1. p(2×2)-reconstructed Si(100) slab (initially adsorbate-free, tilted dimers) with Br added at a surface density of 10.2 nm⁻², recoil ejection of SiBr3 from the surface, kick along the outward normal to the group SiBr3 as a whole, which has 1 Si-Si bond to the surface and whose Si lies 1.15 Å below the highest atom, 1.18 nm² cell at 0 K: r²SCAN length of its Si-Si bond to the surface (before the kick) 2.44 Å, ⟨d(Si-Br)⟩ within the group before the kick 2.22 Å, Σq_Bader of the group before the kick -0.10 e
2. gaseous CrO2(NEtMe)2, name: bis(ethylmethylamido)dioxochromium: G0W0@ωB97X-D3(BJ)//ωB97X-D3(BJ) (remark: not checked against measurements) E_B of occupied level 1 (numbered from the HOMO, degenerate levels grouped) 8.1 eV, E_B of occupied level 2 (numbered from the HOMO, degenerate levels grouped) 9.7 eV, E_B of occupied level 3 (numbered from the HOMO, degenerate levels grouped) 10.6 eV, E_B of occupied level 4 (numbered from the HOMO, degenerate levels grouped) 11.2 eV, E_B of occupied level 5 (numbered from the HOMO, degenerate levels grouped) 11.9 eV, E_B of occupied level 6 (numbered from the HOMO, degenerate levels grouped) 12.3 eV
3. alpha-phase Al2O3 with a clean exposed (1-102) plane, ordered monolayer of the alcohol C8H18O (R-OH → RO* + H*, R = octyl, H* on a surface anion), 4.11 molecules per nm², 1 per cell: BEEF-vdW on rev-vdW-DF2 geometries (remark: not checked against measurements) energy change per molecule on reaction of the gas with the uncoated surface (negative if energy is released) -1.92 eV
4. zinc-blende GaAs (F-43m), Ga on As's site next to Si on As's site, charge +1, spin 1, about Cs symmetry: r²SCAN on HSE06 geometries (remark: the ground state is unsure) net spin magnetization summed over all As sites 0.79 electrons, net spin magnetization summed over all Ga sites 1.20 electrons, net spin magnetization summed over all Si sites 0.01 electrons
5. the aqueous cleavage of the Si-Si bond of Si(SiH3)2(OH)-SiH3 (a cluster model of silicon) by NH3, 3 further explicit waters, etchant at 1 mol/L, associative path: ωB97M-V/SMD//B3LYP-D4 (remark: this method missed its lab check) E_el(reactant complex) − E_el(separated reactants) -40.2 kJ/mol, electronic energy of formation of the first intermediate (adduct) from the isolated reactants -8.6 kJ/mol, relative electronic energy of the second intermediate (bond cleaved, new group at the center, separated reactants set to zero) 43.5 kJ/mol, electronic energy of TS3 (H transfer) relative to the separated reactants 53.7 kJ/mol, ΔE_el(separated reactants → product complex) -98.0 kJ/mol
6. H in-diffusion at the Al-terminated (110) surface of γ-TiAl, indices of the four-atom cell, the most weakly bound atom of an adsorbed layer of 10.2 H atoms/nm² (7 per cell), with the others left on the surface, from its most stable site on the surface to that up to 2.15 Å deep: rev-vdW-DF2 (remark: not checked against measurements) overall classical barrier height (ZPE excluded) 0.97 eV
7. elementary step Al(CH3)3* → Al(CH3)2* + CH3* on Al3Sc(111) (Al/Sc termination) precovered with 4.3 N(CH3)2 per nm², 1.16 nm² cell: optB88-vdW//rev-vdW-DF2 (remark: the same calculation in rev-vdW-DF2 missed its lab check on clean surfaces' barriers; the saddle has no imaginary mode on a rigid slab; the layer rearranges into a higher form than its reference, and a lower one may exist; the barrier may be too low, as DFT didn't follow the whole path) E_a of the reverse step, with the products adsorbed apart as the reference 1.33 eV, E_TS − E(gas-phase reactant) 0.26 eV
8. SiH2Cl2* dissociation to SiHCl2* + H* on the (100) face of Ni-terminated δ-Ni2Si, axes chosen so that b < a < c, carrying 5.7 Cl per nm², 1.05 nm² cell: r²SCAN+rVV10//rev-vdW-DF2 (remark: the same calculation in rev-vdW-DF2 missed its lab check on clean surfaces' barriers) E_TS − E(gas-phase reactant) -1.23 eV, change in transition-state energy from the clean surface, with both energies relative to the gas 0.85 eV
9. gaseous YCl3(PMe3), name: trichloro(trimethylphosphine)yttrium: ωB97M-V without VV10//ωB97X-D3(BJ) (remark: not checked against measurements) mean static electronic polarizability ⟨α⟩ 21.3 Å³
10. amorphous phase of In-Ga-Zn-O with 3:1:1 cation stoichiometry, In atom (bonded to 5 O; 4.00 Å from the defect) at an O vacancy (charge 0; the missing O was bonded to 2 In and 2 Zn; nearest metals Zn at 1.5 Å, In at 1.9 Å, In at 2.3 Å, Zn at 2.3 Å and Zn at 3.5 Å): r²SCAN (remark: such values missed their lab check, which had only other elements; a learned potential made the glass; it may ionize in a larger cell) ¹¹⁵In nuclear quadrupole coupling constant (C_Q) 192 MHz, quadrupole asymmetry parameter η 0.46
11. aqueous-phase deprotonation [Bi(C6H5O2)(H2O)7]²⁺ → [Bi(C6H4O2)(H2O)3]⁺ + H⁺ + 4 H2O, ligand, in any protonation state: catecholate: ωB97M-V/SMD//B3LYP-D4 with 12 explicit outer waters (remark: this method missed its lab check; the method's mean absolute error on like measurements is 1.6 log units) negative base-10 logarithm of the acid dissociation constant at 25 °C -1.5, standard Gibbs energy of reaction (Δ_rG°) at 25 °C -8.6 kJ/mol
12. amorphous ZrO2 on amorphous Al2O3, Al atom (bonded to 5 O at 1.81 to 2.05 Å; 1.8 Å from the defect's centre; 1.7 Å into the amorphous Al2O3 from the interface) at an O vacancy (charge +1; spin moment 1 μB; 0.1 Å into the amorphous Al2O3 from the interface) in a stack: HSE06 ΔSCF (remark: atoms' shifts narrowly missed their lab check; one small model of the interface; the mean of any spin-split line; atoms move off their sites; the defect has rebonded away from its first site; the frozen core made Al's shifts 12% off in test molecules) Al 2p chemical shift relative to the same atom in the absence of the defect 0.41 eV
13. Pca2₁ ZrO2 with 12.5% Al on cation sites, compensated by vacancies on 3.12% of O sites, (111) film at 0% biaxial strain, one quasi-random Zr28Al4O62 cell, uniform polarization reversal through the tetragonal structure: r²SCAN+rVV10 (remark: not checked against measurements; the polar phase is strongly distorted; the tetragonal structure is distorted; the reversed state isn't stable) barrier toward the tetragonal phase 9.8 meV per formula unit
14. the gas-phase silylation Mo(N(CH3)2)4 + Si2H6 → Mo(N(CH3)2)3(SiH3) + SiH3N(CH3)2: ωB97M-V//ωB97X-D3(BJ) (remark: not checked against measurements) enthalpy of activation at 298 K (singlet pathway, from separated reactants) 62.6 kJ/mol
15. gas-phase ion-pair formation e⁻ + BMe2(acac) → BMe2⁺ + acac⁻ + e⁻, acac: acetylacetonato: CCSD(T)//ωB97X-D3(BJ) (remark: not checked against measurements) E_th (thermochemical, 0 K) 8.96 eV
16. β-Si3N4(0001) with 6.0 NH2 and 6.0 NH per nm², band of the Si-N stretch of NH bonded to Ru and Si (one mode per cell) at the reacting site after the step N-H* + Ru(EtCp)(dmpd) → N-Ru(EtCp)* + Hdmpd (dmpd = 2,4-dimethylpentadienyl), 1.5 nm² cell: GGA-PBEsol (remark: not checked against measurements; the product may have lower forms; rough, from few k-points) sum of the two in-plane components of the infrared intensity per cell 2.3 km/mol
17. wurtzite ZnO (P63mc), Ag on Zn's site next to F on O's site, charge +1, spin 1/2, about Cs symmetry, nucleus: Ag with 3 O at 2.05 to 2.14 Å, part of the defect and with the most spin: HSE ∫(ρ↑ − ρ↓) dV over the atom's Voronoi cell 0.426 electrons, site-projected net spin of s character (PAW sphere) -0.003 electrons, integrated p spin density inside the atomic PAW sphere 0.004 electrons, d contribution to the site's PAW-sphere spin magnetisation 0.409 electrons
18. amorphous Ga-Zn mixed oxide with a molar Ga-to-Zn ratio of 1:2, O atom (of a hydroxyl; neighbours Zn at 2.04 Å (which has 4 O), Zn at 2.05 Å (4 O), Zn at 2.12 Å (4 O); H at 0.979 Å; 0.98 Å from the defect) at interstitial H (charge +1; as a hydroxyl; nearest metals Zn at 2.3 Å, Zn at 2.4 Å, Ga at 2.5 Å, Zn at 2.5 Å and Zn at 2.5 Å): HSE06 ΔSCF on r²SCAN geometries (remark: a learned potential made the glass; without the cell's charged background, about 0.2 eV higher per unit of positive charge) ΔBE(O 1s) relative to the O mean in the defect-free film 1.67 eV
19. thermal ALD of Ni2Al3 on Al-terminated Ni2Al3(10-11) from Ni(iPr-amd)2, then Al(N(CH3)2)3, then H2, doses: 10 Pa for 2 s then 100 Pa for 10 s then 100 Pa for 10 s, with 5 s purges, iPr-amd: N,N'-diisopropylacetamidinate: a mean-field microkinetic model on RPBE//rev-vdW-DF2 (worse than guessing on published processes) (remark: this model missed its lab check; the precursor already loosens a ligand as it lands; the model has no sink for the precursor's carbon, so any that stays limits growth; saturation is unsure, as dense layers rebuild the surface; no growth of Ni2Al3, with solid AlN favoured; that may be false, as this functional puts deposition too far uphill) net Al growth per cycle at 100 °C 0.00 atoms/nm², net Ni growth per cycle at 100 °C 0.00 atoms/nm², net Al growth per cycle at 200 °C 0.00 atoms/nm², net Ni growth per cycle at 200 °C 0.00 atoms/nm², net Al growth per cycle at 300 °C 0.00 atoms/nm², net Ni growth per cycle at 300 °C 0.00 atoms/nm²
20. CH3C(CH)CH3 adsorbate on D0₂₃-type ZrAl3(110), Al termination: optB88-vdW//rev-vdW-DF2 (remark: the same calculation in rev-vdW-DF2 missed its lab check) formation energy with CH4(g) and H2(g) as reference states 2.69 eV
21. tantalum diboride (No. 191), chromium diffusion via vacancies, on Ta's site, paired with a vacancy of Ta: optB86b-vdW on r²SCAN geometries (remark: not checked against measurements; activation energies built on it missed their lab check) in-plane migration barrier, (001) plane 5.09 eV, upper bound on the migration barrier for three-dimensional diffusion 7.91 eV, highest saddle-point energy for solute jumps, relative to the most stable solute–vacancy pair 2.81 eV
22. dimerized Ge(100) (2×1) with a monolayer of H, one on each dimer atom, surface Ge atom (bonded to H and 2 Ge, and to O of the adsorbate; level with the adsorbate-free surface's top heavy atom) beside reacted RuO4 (split into GeHO3Ru (with GeH from the slab, on Ge) and O (on Ge)), coverage 0.78 per nm²: r²SCAN+rVV10 (remark: other products may be lower) length of the Ge–H bond 1.55 Å, shortest Ge–Ge bond length 2.41 Å, upper end of the Ge–Ge bond-length range 2.44 Å, Ge(surface)-O(adsorbate) bond distance 1.79 Å
23. bare Pd(111) surface, surface Pd atom (bonded to 9 Pd, and to Si of the adsorbate; 0.1 Å above the adsorbate-free surface's top heavy atom; one of 3 alike) beside reacted SiCl4 (split into Cl3Si (on Pd) and Cl (on Pd)), coverage 0.95 per nm²: r²SCAN ΔSCF on r²SCAN+rVV10 geometries (remark: its lab check passed, but had no case like this; other products may be lower) binding energy of the Pd 3d5/2 photoemission line (zero at the Fermi level, calibrated using one measured line) 335.36 eV, Pd 3d5/2 core-level shift with respect to the substrate line 0.28 eV, initial-state component of the Pd 3d5/2 binding energy shift with respect to the substrate line -0.17 eV, final-state (screening) contribution to the Pd 3d5/2 binding energy shift from the substrate line 0.45 eV
24. W at the coincidence interface of Cu(111) with β-Si3N4(0001), one solute atom per 0.50 nm², matched at 9:1 surface cells, rotated by 0°, Si3N4 strained by -0.3% and -0.3%: GGA-PBEsol (remark: the same calculation in r2SCAN missed its lab check; an idealized interface, with no sites tried inside the Si3N4; the fracture surfaces are metastable; the conductor would break within itself first; holds only for this coverage, as the guest rebuilds the face; includes a transfer of charge that parted faces wouldn't have) Δ(2γ_int) per solute atom in the Rice-Wang model, solute on the Si3N4 fracture surface (negative = embrittling) -0.43 eV
25. Al2O3 on As-terminated In0.5Ga0.5As(001), O atom (bonded to 3 Al at 1.77 to 1.87 Å; 2.7 Å from the defect's centre; 2.2 Å into the amorphous Al2O3 from the interface) at an O vacancy with added F (charge +1; 0.9 Å into the amorphous Al2O3 from the interface) in a stack: HSE06 ΔSCF (remark: atoms' shifts narrowly missed their lab check; one small model of the interface; the alloy is an ordered stand-in) O 1s chemical shift relative to the same atom in the absence of the defect 0.98 eV
26. the reaction RhH(PF3)4(g) + 1/2 O3(g) → Rh(s) + 4 PF3(g) + 1/2 O2(g) + 1/2 H2O(g): ωB97M(2) with measured sublimation enthalpies (remark: the same calculation in ωB97M-V missed its lab check) reaction enthalpy at 298 K -0.04 eV
27. clean (10-10) surface of GaN, F atom (in F3S; bonded to S; F-S 1.67 Å) of reacted SF6 (split into F3S (on N), F (on N) and 2 × F (on Ga)), coverage 1.01 per nm²: r²SCAN on r²SCAN+rVV10 geometries (remark: other products may be lower) Bader effective charge of fluorine in the ground state -0.63 e, Bader charge on F in the core-hole state, including the charge of the hole 0.06 e, change in adsorbate Bader electron population from the ground state to the core-hole state (overestimates electron transfer) 0.37
28. unsupported 8-cation-layer (011) slab cleaved from ferroelectric o-HfO2 (Pca21), polar axis c, at -1.5% biaxial strain, with 1 × (OH⁻ added on the positive face and H⁺ added on the negative face) per 36 Å² cell: r²SCAN+rVV10 (remark: not checked against measurements; the bare film is only metastable) total-energy change per pair of compensating surface charges, relative to the bare film, with H2O consumed (negative if favored) -3.958 eV
29. Si dangling bond (backed by two Si and one O) with added O near the interface of HfO2 on Si(001), 0.6 Å into the Si from interface 2, the lower (001) face of Si against HfO2: HISS (remark: one site in one model; shallow levels aren't counted; a lower structure may be missing; the passivant also bonds to other atoms) Fermi-level-independent charge state within the band gap of Si -1 e
30. substitutional Cl on the O site in amorphous Ga-Zn-O (Ga:Zn = 1:5), at an O site originally bonded to Zn at 1.82 Å, Zn at 2.05 Å, Zn at 2.12 Å, Zn at 2.18 Å: HSE (remark: a learned potential made the glass; not checked against measurements; one site in one model; one of its charges may have a lower form; includes a lasting rearrangement of the glass; in a larger cell the conduction band may take its electrons) charge-state transition level (+1/−1) under the CBM -0.68 eV
31. surface step cyclo-CH2CHCHCH2CHCHCHCH* → cyclo-CCH2CHCHCHCHCH2CH* + H* on θ-CuAl2(101) (Al/Cu termination): RPBE//rev-vdW-DF2 E_TS − E(gas-phase reactant) 1.61 eV
32. InGaZnO4 quenched into the amorphous state at 3 K ps⁻¹, O atom (neighbours Zn at 1.88 Å (which has 4 O), Zn at 1.93 Å (4 O), Zn at 2.11 Å (4 O), In at 2.13 Å (3 O); 2.5 Å from the defect) at an O vacancy (charge 0; the missing O was bonded to 2 In and 2 Zn; nearest metals In at 1.9 Å, In at 1.9 Å, Zn at 2.2 Å, Zn at 2.3 Å and Ga at 3.4 Å): LAK with a full core hole on r²SCAN geometries (remark: such values missed their lab check; a learned potential made the glass) O K-edge NEXAFS onset shift referenced to the same atom without the defect -0.22 eV, defect-induced shift of the same atom's O K-edge absorption centroid -0.05 eV